Calculated properties

oxygen vacancy occupied by two hydrogen atoms in low-density amorphous InGaZnO4 (5.24 g/cm³), mean over sites / DD-PBE0 (remark: a learned potential made the glass; not checked against measurements) / lowest elementary-step migration energy of metal-bound H to another metal, charge 0: 0.79 eV / lowest one-step barrier height ΔE‡ from a pair of M–H species to M–H plus hydroxyl (q = 0): 1.77 eV / minimum single-hop activation energy for 2 M–H → H2 (q = 0): 1.47 eV